With HSE06, we obtain for AcBi₃S₆ [P2₁/m] a computed band gap of 2.04 eV.
Calculations on Mg2SnF6 [P-31m] with r2SCAN yield a computed band gap of 4.65 eV.
Calculations on KCu4Sb2 [R-3m] with r2SCAN yield a computed band gap of 0.00 eV.
Calculations on BaMg₂(PO₄)₂ [R3̄] with HSE06 yield a computed band gap of 7.48 eV.
With HSE06, we obtain for KMnI₃ [P2₁/c] a computed band gap of 4.59 eV.
With GW (G₀W₀@HSE06), we obtain for tetragonal barium tungstate a computed band gap of 7.67 eV.
Calculations on thortveitite-type zinc pyrophosphate with HSE06 yield a computed band gap of 5.94 eV.
Calculations on Zn₅In₂Te₈ [P2] with G0W0 with spin-orbit coupling yield a computed band gap of 1.75 eV.
With r²SCAN+U+rVV10, we obtain for Mn₂GeI₆ [P3̄1m] a computed band gap of 2.86 eV.
Calculations on TmCrB₄ [Pbam] with HSE06 (remark: 4f levels left out) yield a computed band gap of 0.00 eV.
With r²SCAN+rVV10, we obtain for LiCaP₃O₉ [P1̄] a computed band gap of 6.54 eV.
With HSE06, we obtain for BaLa₈CoSi₆O₂₆ [P3] a computed band gap of 5.12 eV.
With HSE06, we obtain for BeFeTe₂ [P4̄m2] a computed band gap of 2.27 eV.
Calculations on CsLuCdTe₃ [Cmcm] with an optimally tuned hybrid with spin-orbit coupling yield a computed band gap of 2.57 eV.
With r2SCAN, we obtain for LaCu₂Sn₂ [P4/nmm] a computed band gap of 0.00 eV.
Calculations on GeI₂Cl₂ [C2/c] with HSE06 yield a computed band gap of 3.47 eV.